Computed values

PW91 gives a sheet of Bi2Sb2S3Te3 an E_vac − E_CBM of 4.86 eV.
PBE gives MnZn (space group Pm-3m) (remark: not the ground state) a magnetic moment of 1.41 μB per atom.